Computed values

1. tetragonal Cd$_5$SeTe$_4$ (space group I-4): PET-OMAD-S (machine-learned potential) volume 32.9 Å³/atom
2. hexagonal sodium peroxide (space group P6$_3$/mmc), pressure: 4.5 GPa: AM05 static dielectric constant 6.1
3. CsCl-type PdCu, pressure: 8 GPa: PET-OMAD-S (machine-learned potential) (remark: without LO-TO splitting) highest zone-center phonon 244 cm-1
4. Na2LiSbS4 (space group P-42m): r²SCAN calculated smallest direct gap 3.296 eV
5. orthorhombic V$_2$TaSn (space group Cmcm): HSE06 (remark: without LO-TO splitting) highest zone-center phonon 293 cm-1
6. hexagonal NaScTe$_2$ (space group P6$_3$/mmc): LDA volume 27.3 Å³/atom
7. rhombohedral Ti$_2$PtN (space group R-3m): BEEF-vdW density of states within about 0.2 eV of the Fermi level 0.610 states/eV per atom, mean Fermi velocity 3.270 10⁵ m/s, Drude plasma energy (mean over directions) 4.003 eV, Drude plasma energy (in the basal plane) 4.670 eV, resistivity times mean free path, ρλ (mean over directions) 12.47 10⁻¹⁶ Ω m², resistivity times mean free path, ρλ (in the basal plane) 9.241 10⁻¹⁶ Ω m²
8. trigonal PbAl$_2$ZrO$_6$ (space group P-3m1): PBEsol elastic Debye temperature 452.7 K
9. tetragonal NaLiMgSe$_2$ (space group I-4m2): PBEsol (remark: doubtful: two programs disagree under PBEsol) lowest optical phonon at the zone centre (negative if imaginary) 65.10 cm⁻¹
10. tetragonal TaCo$_2$Al (space group P4/mmm): PBEsol density of states within about 0.2 eV of the Fermi level 0.720 states/eV per atom, mean Fermi velocity 3.682 10⁵ m/s, shear modulus (Hill average) 101.0 GPa, Young's modulus (Hill average) 262.2 GPa, elastic constant C11 336.1 GPa, elastic constant C12 152.7 GPa
11. Ag3Cu (space group I4/mmm): PBEsol elastic constant C13 114.2 GPa, elastic constant C33 155.4 GPa, elastic constant C44 54.59 GPa, Drude plasma energy (mean over directions) 8.927 eV, Drude plasma energy (in the basal plane) 8.851 eV, Drude plasma energy (along c) 9.076 eV
12. TiZrCu2 (space group P4mm): HSE06 volume 15.9 Å³/atom
13. monoclinic gallium(III) oxide, under uniaxial strain of -0.8% in the [100] direction: PBEsol energy relative to the unstrained cell 0.368 meV/atom, uniaxial stress, positive in tension -1.107 GPa
14. hexagonal TiCoSi (space group P6$_3$mc): r²SCAN formation energy -0.68 eV/atom
15. rhombohedral NaAgBr$_6$ (space group R-3): PET-MAD-S 1.6 (machine-learned potential) (remark: doubtful: the cell is unstable against strain in DFT) shear modulus (Hill average) 3.05 GPa, Young's modulus (Hill average) 8.66 GPa, elastic constant C11 25.21 GPa, elastic constant C12 17.82 GPa, elastic constant C13 15.35 GPa, elastic constant C33 20.62 GPa
16. tetragonal AgAl (space group I4$_1$/amd): r²SCAN density of states within about 0.2 eV of the Fermi level 0.353 states/eV per atom, Drude plasma energy (mean over directions) 8.096 eV, Drude plasma energy (in the basal plane) 8.316 eV, Drude plasma energy (along c) 7.636 eV, resistivity times mean free path, ρλ (mean over directions) 8.624 10⁻¹⁶ Ω m², resistivity times mean free path, ρλ (in the basal plane) 8.330 10⁻¹⁶ Ω m²
17. CoNiCu2 (space group I-4m2): HSE06 (remark: doubtful: the cells may be in different spin or electronic states, so their differences needn't come from the stated change; without LO-TO splitting) highest zone-center phonon 242 cm-1
18. monoclinic ScGa$_2$Cu$_3$O$_6$ (space group C2/m): PET-MAD-S 1.6 (machine-learned potential) shear modulus (Hill average) 59.17 GPa, Young's modulus (Hill average) 157.9 GPa, highest zone-centre vibration of the computed cell 702.6 cm⁻¹, energy of mixing from ScCuO2 and GaCuO2 in the R-3m structure 26.69 meV/atom, Poisson's ratio (Hill average) 0.334, longitudinal speed of sound in a polycrystal 6.476 km/s
19. orthorhombic InAlP$_2$ (space group Pmmn): HSE06 volume 18.3 Å³/atom
20. tetragonal Sr$_2$ZnS$_2$F$_2$ (space group P-4m2): mBEEF volume 19.6 Å³/atom
21. orthorhombic V$_3$Cr$_2$W$_7$ (space group Immm): vdW-DF3-opt2 density of states within about 0.4 eV of the Fermi level 0.525 states/eV per atom
22. monoclinic Ca$_4$SeSF$_4$ (space group C2/m): SevenNet-0 (machine-learned potential) shear modulus (Hill average) 30.28 GPa, Young's modulus (Hill average) 77.83 GPa, highest zone-centre vibration of the computed cell 305.7 cm⁻¹, energy of mixing from Ca2SF2 and Ca2SeF2 in the P-3m1 structure 4.030 meV/atom, Poisson's ratio (Hill average) 0.285, longitudinal speed of sound in a polycrystal 5.671 km/s
23. Cu (space group R-3m): r²SCAN longitudinal speed of sound in a polycrystal 5.103 km/s, transverse speed of sound in a polycrystal 2.505 km/s, elastic Debye temperature 371.2 K [expt.: Cu (Fm-3m): longitudinal speed of sound 5010 m/s (298 K, rolled), transverse speed of sound 2270 m/s (298 K, rolled); Cu (phase not stated): Debye temperature 343 K (limit as T approaches 0 K)]
24. trigonal Pb$_3$GeSn$_2$ (space group P3m1): LAK (remark: doubtful: it includes the strain energy of another functional's geometry) formation energy 0.14 eV/atom